With optB88-vdW, we obtain for a two-dimensional crystal of rhombohedral SnBiSbTe4 [R3m, #160] (2-layer slab) (remark: doubtful) an electron affinity (EA) of 4.56 eV. With r2SCAN+D3(BJ), we obtain for tetragonal ZrOS(100) surface [P4/nmm, #129] (film thickness 14.4 Å) an electron affinity (EA) of 4.49 eV. Calculations on alpha-La2S3(010) surface (film thickness 6.1 Å) with LDA yield an electron affinity (EA) of 3.47 eV. With LDA, we obtain for a sheet of GeP [C2/m] (1 layer) an electron affinity (EA) of 4.03 eV. With rSCAN, we obtain for B3 AlP(110) surface (film thickness 9.7 Å) an electron affinity (EA) of 4.75 eV. With HSE06, we obtain for the (100) surface of rutile TiO2 [P42/mnm] (9.2 Å film) an electron affinity (EA) of 4.72 eV. When TiO2 (rutile, P42/mnm) is measured, the electron affinity is 3.9 eV (approximate). Calculations on a two-dimensional crystal of monoclinic In4Se3S [Cm, #8] (2-layer slab) with LDA (remark: doubtful) yield an electron affinity (EA) of 4.95 eV. With PW91, we obtain for monoclinic Ga2Al3As2Sb3(010) surface [Cm, #8] (film thickness 8.5 Å) an electron affinity (EA) of 3.85 eV. With PBEsol, we obtain for rhombohedral MgScGaO4(11-20) surface [R3m, #160] (film thickness 6.6 Å) an electron affinity (EA) of 2.68 eV. With LDA, we obtain for a two-dimensional crystal of rhombohedral GeSb2Se4 [R3m, #160] (1-layer-thick film) (remark: doubtful) an electron affinity (EA) of 5.68 eV. With r2SCAN+D3(BJ), we obtain for a two-dimensional crystal of tetragonal LiOH [P4/nmm, #129] (2-layer slab) an electron affinity (EA) of 0.64 eV. Calculations on the (001) surface plane of low cristobalite (SiO2) (film thickness 5.3 Å) with PBE yield an electron affinity (EA) of 4.58 eV. In experiments on SiO2 (phase not stated), the electron affinity is 0.9 eV. Calculations on tetragonal ThOSe(100) surface [P4/nmm, #129] (film thickness 4.0 Å) with PBEsol yield an electron affinity (EA) of 3.29 eV. Calculations on β-Si3N4(0001) surface (film thickness 4.4 Å) with PBEsol yield an electron affinity (EA) of 4.59 eV. When Si3N4 (amorphous) is measured, the electron affinity is 2.1 eV. With HSE06, we obtain for a two-dimensional crystal of Hf6S10TeSe an electron affinity (EA) of 4.80 eV. Calculations on a two-dimensional crystal of orthorhombic Ge2SSe [Pmc21, #26] (2-layer slab) with vdW-DF (remark: doubtful) yield an electron affinity (EA) of 3.41 eV.